DFT results

r2SCAN gives Sr₂CoRh₃ (space group R-3m) a formation energy per atom of -0.2 eV/atom.
r2SCAN gives HfIrBe₄ (space group F-43m) a formation energy per atom of -0.5 eV/atom.
r2SCAN predicts that Mn3Zn2Ge5 (space group Cmcm) has a formation energy per atom of -0.1 eV/atom.
r2SCAN+rVV10 gives Ag₂CuPO₄ (space group Cc) a formation energy per atom of -1.3 eV/atom.
r2SCAN+U gives CuMnTeO4F2 (space group Pna21) a formation energy per atom of -1.6 eV/atom.
r2SCAN gives Y₂RuO₅ (space group C2/c) a formation energy per atom of -2.8 eV/atom.
r2SCAN predicts that CuAlSn₂ (space group I4/mmm) has a formation energy per atom of 0.1 eV/atom.
r2SCAN+rVV10 gives Ni₃SnTe₄ (space group R3m) a formation energy per atom of -0.3 eV/atom.
r2SCAN predicts that Al3Sn2F17 (space group C2/m) has a formation energy per atom of -3.2 eV/atom.
Experiment gives Cu3Al (phase not stated) a formation enthalpy of -16.8 kcal/mol (298 K). r2SCAN+rVV10 gives Cu₃Al (space group C2) a formation energy per atom of -0.2 eV/atom.
r2SCAN+rVV10 gives CuWF₈ (space group P6₃/mmc) a formation energy per atom of -2.3 eV/atom.
r2SCAN+rVV10 gives TiCu₄As₂P₂ (space group P-3m1) a formation energy per atom of -0.3 eV/atom.